SCAN+rVV10 run on Sr2CuO2ClBr (I4mm), La substituting for Sr (site 1 of 2), 1 in 10 finished: density of states within about 0.4 eV of the Fermi level = 0.102 states/eV per atom